DFT results

crystal	space group	case	functional	remark	result
BiSb₃Te₆	Pm, monoclinic	-	MACE-MPA-0+D3(BJ) (machine-learned potential)	without LO-TO splitting	maximum zone-center phonon frequency (no LO-TO splitting) 172 cm^-1
YScAlN₃	P3m1, trigonal	(11-20) facet, 7.9 Å thick	PBE	doubtful: it includes the strain energy of another functional's geometry	surface energy σ 2.01 J m⁻²